Simulation summary

Compound & Symmetry & System & Theory & Remark & Result \\
\hline
orthorhombic CaRhIn & Pnma & r²SCAN geometry, b < a < c setting & r2SCAN + Boltzmann transport with a constant mean free path & this method missed its lab check; a component's sign depends on the scattering that is assumed & ordinary Hall coefficient R0 at 295 K in a weak field parallel to a (negative for electron-like carriers) -1.56 ×10⁻¹⁰ m³/C; weak-field ordinary Hall coefficient at 295 K with the magnetic field along the b axis -6.85 ×10⁻¹⁰ m³/C; low-field ordinary Hall coeff. (295 K, B ∥ c, n-type negative) -1.16 ×10⁻¹⁰ m³/C; ordinary Hall coefficient R0 in the weak-field limit at 295 K, averaged over directions (negative for electron-like carriers) -3.19 ×10⁻¹⁰ m³/C \\
the gas-phase dissociative ionization e⁻ + MnBr(CO)2 → MnBr(CO) + CO⁺ + 2 e⁻ & - & - & CCSD(T)//ωB97X-D3(BJ) & not checked against measurements; spin-contaminated & 0 K thermochemical threshold energy 14.65 eV \\
gaseous GeH(NMe2)2⁻ & - & singlet, anion of: bis(dimethylamido)hydridogermanium & ωB97X-D3(BJ) & - & Ge partial atomic charge (Hirshfeld) -0.05 e; q_Hirshfeld(terminal H on central Ge) -0.15 e; net Hirshfeld charge of each dimethylamido group -0.40 e \\
lone HF molecule on substrate-free graphene with a C6 ring vacancy whose 6 perimeter carbon sites are occupied by oxygen & - & - & rev-vdW-DF2 on r2SCAN+rVV10 geometries & r2SCAN+rVV10 missed its lab check on the few such cases measured; partly strain, at r2SCAN+rVV10's lattice constant & penetration barrier relative to the physisorption minimum 0.18 eV \\
gas-phase dissociative ionization e⁻ + ZrH(NHMe)3 → Zr(NHMe)3⁺ + H + 2 e⁻ & - & - & PBE0-D3(BJ)//ωB97X-D3(BJ) & not checked against measurements & 0 K thermochemical threshold energy 8.36 eV \\
TiO2 in its anatase form & - & film orientation: (101), biaxial strain: -1%, SG: C2/m & DFT (PBEsol) & not checked against measurements & min. optical phonon freq. at Γ (24 atoms/cell, no NAC) 62 cm-1; maximum zone-center optical frequency ω_max for the 24-atom cell excluding LO-TO splitting 818 cm-1 \\
1T-hafnium(IV) sulfide & P-3m1 & Zr-for-Hf substitution, at the chemical-potential limit giving the lowest formation energy, Δμ(Zr) = -4.66 eV, Δμ(Hf) = -4.68 eV (elemental references) & r2SCAN+rVV10 with HSE06 band edges & not checked against measurements & formation energy at the VBM for charge state 0 0.01 eV; formation energy ΔEf with the Fermi level at the center of the bandgap 0.01 eV \\
amorphous 10:1:1 indium-gallium-zinc oxide & - & O atom (neighbours Ga at 1.90 Å (which has 4 O), In at 2.09 Å (5 O), In at 2.29 Å (6 O), In at 2.29 Å (4 O); 2.69 Å from the defect) at an O vacancy (charge 0; the missing O was bonded to 3 In; nearest metals In at 2.0 Å, In at 2.1 Å, In at 2.3 Å, In at 2.9 Å and Zn at 3.2 Å), broadened by 1 eV, energy scale aligned to the experimental peak of ZnO & LAK with a full core hole on r2SCAN geometries & not checked against measurements; a learned potential made the glass; it may ionize in a larger cell & σ_peak (O K-edge absorption, 1st of 3 peaks) 0.65 Mb; σ_peak (O K-edge, 2nd of 3 peaks) 0.84 Mb; maximum cross-section of the 3rd of 3 peaks in the O K-edge absorption spectrum 0.78 Mb \\
the gas-phase protolysis In(CH3)3 + CH3OH → In(CH3O)(CH3)2 + CH4 & - & - & transition-state theory with Eckart tunneling on r2SCAN-D4//ωB97X-D3(BJ) & the same calculation in ωB97M-V missed its lab check on rates & log₁₀ of the second-order rate constant (cm³ molecule⁻¹ s⁻¹) in the infinite-pressure limit at 100 °C -16.2; log₁₀ of the second-order rate constant (cm³ molecule⁻¹ s⁻¹) in the infinite-pressure limit at 200 °C -15.8; log₁₀ of the second-order rate constant (cm³ molecule⁻¹ s⁻¹) in the infinite-pressure limit at 300 °C -15.6; log₁₀ of the second-order rate constant (cm³ molecule⁻¹ s⁻¹) in the infinite-pressure limit at 400 °C -15.3 \\
In2S3 analogue of monolayer α-In2Se3 & - & at +2% biaxial strain, uniform polarization reversal at fixed lattice, at the transition state & r2SCAN+rVV10 & not checked against measurements & minimum In–S distance for 4-fold coordinated In 2.42 angstrom; maximum In–S bond length for In with coordination number 4 2.55 angstrom; minimum In–S distance for 6-fold coordinated In 2.52 angstrom; maximum In–S bond length for In with coordination number 6 3.07 angstrom \\
orthorhombic Rh2Si & Pnma & native Si interstitial, (Si-Si)_Si split interstitial, lowest-energy form found & r2SCAN + dilute-defect thermodynamics & not checked against measurements & apparent defect formation energy at 300 °C, stoichiometric composition 4.18 eV; effective formation energy at 300 °C with 0.2 at.% excess Rh 5.13 eV; effective formation energy at 300 °C with 0.2 at.% excess Si 2.36 eV \\
CH3N(C)CH2CNCH + O → CH3N(C)CH2CNC + OH reaction with all species adsorbed on Ni(111) & - & - & harmonic transition-state theory on RPBE//rev-vdW-DF2 & - & base-10 logarithm of the per-site forward rate constant in s⁻¹ at 200 °C and unit coverages 0.3; base-10 logarithm of the per-site forward rate constant in s⁻¹ at 300 °C and unit coverages 2.6; base-10 logarithm of the per-site forward rate constant in s⁻¹ at 400 °C and unit coverages 4.2; log10 of the reverse reaction rate per site in s⁻¹ at unit coverages and 300 °C 2.8 \\